{"compound": "HfSn3S6Se2", "space_group": "P3m1", "system": "neutral Se-on-S antisite (site 5 of 6), 36-atom cell, from the pure elements", "method": "vdW-DF2", "remark": "doubtful: it includes the strain energy of another functional's geometry", "E_f [eV]": 0.82}